First-principles data

Crystal & Space group & System & Method & Remark & Result \\
\hline
3R-moly disulfide & - & silicon substituting for molybdenum (SiMo) & DD-RSH-CAM & - & emission width at 300 K (electron capture at charge -1) 0.17 eV \\
4H-SiC & P63mc & Cr on C's site, on the 2a site with 4 Si neighbours at a mean 1.89 Å & HSE06 & this method missed its lab check on levels & emission width at 300 K (hole capture at charge 0) 0.45 eV \\
rutile titanium(IV) oxide & No. 136 & silicon in an interstitial position (Si$_{\mathrm{i}}$) & DD-RSH-CAM & a lower state may be missing; this method missed its lab check on levels & emission width at 300 K (hole capture at charge +3) 0.80 eV \\
h-BN & P63/mmc & Ce on B's site & HSE06 & not checked against measurements & emission width at 300 K (electron capture at charge +1) 0.61 eV \\